DFT results

We ran HSE06 on r2SCAN geometries on a Ga atom (bonded to 5 O at 1.80 to 2.08 Å) in a-InGaO (In:Ga = 1:5) (defect-free quenched configuration #5) (remark: such values missed their lab check; a learned potential made the glass) and found that its ⁷¹Ga quadrupole coupling C_Q (eQV_zz/h) is -30.5 MHz. When a surface O atom (bonded to H and Si, and to Al of the adsorbate; 3.4 Å below the adsorbate-free surface's top heavy atom) beside intact adsorbed AlMeCl2 on silylated SiO2 (α-cristobalite, (101) face) with 2.4 –OSi(CH₃)₃ and 2.4 residual OH per nm² (at a coverage of 0.61/nm²) is calculated with PBEsol ΔSCF on r2SCAN+rVV10 geometries (remark: its lab check passed, but had no case like this; one of several forms of this termination), the binding energy Eb of the oxygen 1s level with respect to the vacuum level of the surface without adsorbates (calibrated to one measured line) is 539.31 eV and the O 1s binding energy shift relative to the substrate peak is 2.09 eV. When a Si vacancy near the interface of a HfO2/SiO2 stack on Si(001) (on the Si side, 7.2 Å from interface 1 (SiO2 on the top (001) face of Si), site with 4 Si nearest neighbors) is calculated with HSE06 hybrid DFT (remark: one site in one model; one charge is only metastable; a nearby site is lower; a lower state of another sort isn't counted; this method missed its lab check), the vertical charge transition level above the Si VBM (charge +2 → +1) is 0.03 eV, the reorganization energy in the final charge state, q = +2 → +1 is 0.15 eV, the vertical charge transition level above the Si VBM (charge +1 → +2) is -0.30 eV, the reorganization energy in the final charge state, q = +1 → +2 is 0.18 eV and the configuration-coordinate difference ΔQ between the +2 and +1 charge states is 2.2 amu^½ Å. When Mg diffusion by exchange with a vacancy in Ru2Al3 (I4/mmm, tetragonal) (Ru-site substitutional–vacancy pair, vacancy also on the Ru site) is calculated with PBEsol on r2SCAN geometries (remark: not checked against measurements; an upper bound; activation energies built on it missed their lab check), the in-plane migration barrier, (001) plane is 3.19 eV, the upper bound on the migration barrier for three-dimensional diffusion is 6.47 eV and the highest saddle-point energy for solute jumps, relative to the most stable solute–vacancy pair is 2.18 eV. When the reaction HfCpCl* → HfCl* + (Cp)* on Hf/N-terminated HfN(100) is calculated with optB88-vdW//rev-vdW-DF2 (remark: this method puts whole depositions too far uphill), the reaction energy at infinite separation of the adsorbed species is 1.18 eV. We ran rev-vdW-DF2 on IrH(PF3)3 on P-precovered Ir(111) (5.0 P/nm²) (surface cell area 1.61 nm²) (remark: this method missed its lab check on clean surfaces) and found that its energy of formation from Ir(s), HF(g), PH3(g) and H2(g) is -6.62 eV and its change in E_ads with respect to the pristine surface (positive = less strongly bound) is 1.60 eV. We ran r2SCAN+rVV10 on a top Zr atom (originally bonded to 6 F; already out on the surface, 6.4 Å from its lattice site) carrying 2 dmae (the surface has 2 F fewer; dmae = 2-dimethylaminoethoxide) on fluorine-terminated m-ZrO2(-111) with a F surface density of 18.0 nm⁻² (restructured surface, 1.33 nm² supercell) (remark: includes a rearrangement of the surface; the surface has many rebuilt forms, and lower ones may exist; the surface is metastable, as it has a lower form) and found that its Bader charge on Zr is 2.71 e, its total net charge on the ligands (Bader) is -1.04 e, its Zr atom outward displacement is -0.71 Å, its bond length from the Zr atom to its nearest bonded surface atom is 2.09 Å and its number of bonds still linking the Zr atom to the surface is 3. When Re substituting for Si in NbSi2 (P6222, hexagonal) (chemical potentials bounded by the elemental phases or spontaneous vacancy formation, competing compounds not considered) is calculated with RPBE on r2SCAN geometries (remark: not checked against measurements), the heat of solution of bulk rhenium at the Nb-rich limit is 1.62 eV and the heat of solution of bulk rhenium at the Si-rich limit is 2.41 eV.